Calculated properties

| Compound | Space group | System | Functional | Surface formation energy [J/m2] |
|---|---|---|---|---|
| Sr<sub>3</sub>Tl<sub>5</sub>(110) surface | No. 63 | terminated by half a plane of Tl over Tl | r2SCAN | 0.55 |
| CoSb2-type RhP<sub>2</sub>(010) surface | - | terminated by P over Rh | r2SCAN | 1.60 |
| Pt<sub>7</sub>Zn<sub>12</sub>(100) surface | No. 55 | terminated by half a plane of Zn over Zn, Zn, 3 Zn, 2 Pt, 3 Pt, 2 Pt, 3 Zn, Zn, Zn and 2 Zn | r2SCAN | 1.19 |
| gamma-TeO<sub>2</sub>(001) surface | No. 19 | terminated by O over Te | r2SCAN | 0.59 |
| Zr5Ge3N | P63/mcm | (10-10) surface, ending in Ge over Zr | r2SCAN | 1.85 |
| Sm2OS2 | P21/c | (10-2) surface, ending in S over Sm | r2SCAN | 0.81 |
| cobaltite (CoAsS) | - | (100) surface plane, terminated by AsS over 2 Co | r2SCAN | 1.19 |
| Tb<sub>3</sub>NiSi<sub>2</sub>(100) surface | No. 62 | terminated by Si over Tb | r2SCAN | 1.31 |
| Sc<sub>3</sub>GaN(110) surface | No. 221 | terminated by half a plane of Sc over ScGaN | r2SCAN | 1.82 |
| Sr<sub>3</sub>Sc<sub>2</sub>O<sub>5</sub>Te(001) surface | No. 123 | terminated by half a plane of Te over Sr | r2SCAN | 0.67 |
| PdSi<sub>3</sub>P<sub>4</sub>(102) surface | No. 121 | terminated by PdSi<sub>3</sub>P<sub>4</sub> over PdSi<sub>3</sub>P<sub>4</sub> | r2SCAN | 0.62 |
| V<sub>7</sub>Ge(110) surface | No. 200 | terminated by half a plane of V over 2 V and VGe | r2SCAN | 2.89 |
| Sr3Ga2As4 | C2/c | (110) surface, ending in half a plane of Sr over As | r2SCAN+rVV10 | 0.80 |
| Sc<sub>2</sub>Mo<sub>3</sub>Ge<sub>4</sub>(100) surface | No. 62 | terminated by 2 Sc over Ge | r2SCAN | 1.85 |
| Zr<sub>2</sub>Te(101) surface | No. 62 | terminated by Zr over Zr, Zr, 2 Te and Zr | r2SCAN | 1.25 |
| L12 LaSn<sub>3</sub>(111) surface | - | terminated by LaSn<sub>3</sub> over LaSn<sub>3</sub> | r2SCAN | 0.51 |